Simulation summary

revPBE predicts that YScSi3N4O3 in Cmm2 (remark: doubtful: it includes the strain energy of another functional's geometry) has a ΔH_mix relative to Y2Si3N4O3 (P-421m) and Sc2Si3N4O3 (P-421m) of 3.641 meV/atom.